Calculated properties

| crystal | theory | remark | result |
|---|---|---|---|
| bond cleavage in Mo(NH₂)Cl₄* yielding Mo(NH₂)Cl₃* and Cl* on the Mo/N-terminated (001) facet of β-phase Mo₂N | rev-vdW-DF2 | - | stretched Mo-Cl bond length in the TS geometry (bond breaking) 2.97 Å; transition-state imaginary-mode wavenumber with immobile slab atoms, sign dropped 80 cm-1; Q_ads^TS (Bader, net) -1.36 e; zero-point energy correction to the forward activation energy -0.01 eV |
| MoCl_ads → Mo_ads + Cl_ads on the (111) surface of molybdenum | rev-vdW-DF2 | - | stretched Mo-Cl bond length in the TS geometry (bond breaking) 3.20 Å; transition-state imaginary-mode wavenumber with immobile slab atoms, sign dropped 42 cm-1; Q_ads^TS (Bader, net) -0.72 e; zero-point energy correction to the forward activation energy -0.01 eV |
| reaction MoO2Cl2* + SiH3* → MoO2Cl* + SiH3Cl* on Si-terminated hexagonal MoSi2(10-11) | rev-vdW-DF2 | further bonds break past the saddle | stretched Mo-Cl bond length in the TS geometry (bond breaking) 2.46 Å; Cl···Si distance in the TS geometry (bond making) 2.96 Å; transition-state imaginary-mode wavenumber with immobile slab atoms, sign dropped 136 cm-1; Q_ads^TS (Bader, net) -2.33 e; zero-point energy correction to the forward activation energy 0.02 eV |